[r²SCAN+rVV10] Pbcn Mo2C(111) on I4/mmm Sr4As2O(001): d_min (film–substrate) = 2.55 angstrom, potential step due to the interface dipole = 1.88 eV
[r²SCAN+rVV10] cubic SrTl(100) on top of orthorhombic PtO₂(110): d_min (film–substrate) = 2.29 angstrom, potential step due to the interface dipole = -4.61 eV
[r²SCAN+rVV10] Fm-3m Ir(110) on C2/m Sc2Si2O7(110): d_min (film–substrate) = 2.11 angstrom, potential step due to the interface dipole = 0.551 eV
[r²SCAN+rVV10] cubic Ag(110) on top of monoclinic Ga₂O₃(100): d_min (film–substrate) = 2.41 angstrom, potential step due to the interface dipole = 0.0236 eV
[r²SCAN+rVV10] monoclinic Ni₃Sn₄(100) on top of orthorhombic Ca₂Sn(001): d_min (film–substrate) = 2.55 angstrom, potential step due to the interface dipole = 1.30 eV
[r²SCAN+rVV10] Cmcm FeAl6(001) on P3121 GeO2(10-11): d_min (film–substrate) = 1.76 angstrom
[r²SCAN+rVV10] hexagonal La(0001) on top of monoclinic ZrO₂(110): d_min (film–substrate) = 2.36 angstrom, potential step due to the interface dipole = 1.22 eV
[r²SCAN+rVV10] cubic Pt(111) on top of tetragonal CoF₂(101): d_min (film–substrate) = 2.28 angstrom, potential step due to the interface dipole = 0.110 eV